Simulation summary

| formula | system | functional | remark | result |
|---|---|---|---|---|
| methylated a-SiO2 (SiOCH model) with 2.8 Si-CH3 and 1.4 OH per nm² | reaction O-H* + Ru(tmm)(CO)3 → O-Ru(CO)3(tmm·H)* (Ru(tmm)(CO)3 = tricarbonyl(trimethylenemethane)ruthenium) at a full inhibitor layer of butylphosphonic acid (bound by BuPO3H2 + OH* → PC4H10O3* + H2O; 0.7 per nm²), 1.45 nm² cell | r²SCAN+rVV10 | one patch of a glass that a learned potential made; the slab may have a lower form | reacting H-C distance at the transition state 1.93 Å; reacting Ru-O distance at the transition state 2.75 Å; reacting O-H distance at the transition state 0.98 Å; reacting Ru-C distance at the transition state 3.15 Å |
| amorphous Al2O3 with 7.2 OH per 100 Å² of surface | reaction O-H* + Mo(MeCp)(CO)2(NO) → O-Mo(CO)2(NO)* + MeCpH (Mo(MeCp)(CO)2(NO) = dicarbonyl(methylcyclopentadienyl)(nitrosyl)molybdenum) at a full inhibitor layer of bis(dimethylamino)dimethylsilane (bound by SiMe2(NMe2)2 + H* → SiC4H12N* + C2H7N; 1.8 per nm²), less one molecule per cell,, 1.11 nm² cell | r²SCAN+rVV10 | one patch of a glass that a learned potential made; the slab has a lower form | reacting H-C distance at the transition state 1.24 Å; reacting Mo-O distance at the transition state 2.06 Å; reacting O-H distance at the transition state 1.42 Å; reacting Mo-C distance at the transition state (shortest of 5) 2.46 Å; reacting Mo-C distance at the transition state (longest of 5) 3.13 Å |
| amorphous Si3N4 with 4.3 NH2 and 4.3 NH per nm² | reaction N-H* + Ru(tmm)(CO)3 → N-Ru(CO)3(tmm·H)* (Ru(tmm)(CO)3 = tricarbonyl(trimethylenemethane)ruthenium) at a full inhibitor layer of benzenethiol (bound by PhSH + NH2* → C6H5S* + NH3; 3.4 per nm²), less one molecule per cell,, 1.16 nm² cell | r²SCAN+rVV10 | one patch of a glass that a learned potential made; the slab has a lower form | reacting H-C distance at the transition state 1.43 Å; reacting Ru-N distance at the transition state 2.25 Å; reacting N-H distance at the transition state 1.29 Å; reacting Ru-C distance at the transition state 3.28 Å |
| amorphous HfO2 with 6.7 OH per 100 Å² of surface | reaction O-H* + Ru(tmm)(CO)3 → O-Ru(CO)3(tmm·H)* (Ru(tmm)(CO)3 = tricarbonyl(trimethylenemethane)ruthenium) at a full inhibitor layer of bis(dimethylamino)dimethylsilane (bound by SiMe2(NMe2)2 + H* → SiC4H12N* + C2H7N; 1.7 per nm²), less one molecule per cell,, 1.19 nm² cell | r²SCAN+rVV10 | one patch of a glass that a learned potential made | reacting H-C distance at the transition state 1.22 Å; reacting Ru-O distance at the transition state 3.16 Å; reacting O-H distance at the transition state 1.60 Å; reacting Ru-C distance at the transition state 2.47 Å |